Simulation summary

TASK predicts that As on Ga's site near the interface of Al2O3 on cation-terminated In0.5Ga0.5As(001) (3.1 Å into the In0.5Ga0.5As from interface 1, the upper cation-terminated (001) face of In0.5Ga0.5As against Al2O3, at a site bonded to 4 As) (remark: one site in one model; the same calculation in HSE06 missed its lab check) has a transition level above valence band of In0.5Ga0.5As (+2/+1) of 0.14 eV.
HISS predicts that P-vacancy defect near the interface of a pseudomorphically strained In0.5Ga0.5As epilayer on InP(001) (8.2 Å deep in InP, measured from interface 1, 4-fold coordinated by In) (remark: one site in one model; the same calculation in HSE06 missed its lab check) has a transition level above valence band of In0.5Ga0.5As (+1/-1) of 0.82 eV.
HISS predicts that an As vacancy in the interfacial region of pseudomorphic In0.5Al0.5As on In0.5Ga0.5As(001) (8.1 angstroms inside the In0.5Al0.5As from interface 2, at a site with 2 Al and 2 In bonds) (remark: one site in one model; one charge is only metastable; the defect moves or rebonds away from this site; not converged with the cell's size; the same calculation in HSE06 missed its lab check) has a transition level above valence band of In0.5Ga0.5As (-1/-3) of 1.38 eV.